First-principles data

formula, symmetry, theory, Cu–Cu nearest-neighbor distance [Å], shortest Cu–In bond length [Å], shortest Mg–Cu bond length [Å]
Mg-Cu-In compound Mg2Cu3In, P63/mmc, DFT (r2SCAN), 2.44, 2.60, 2.97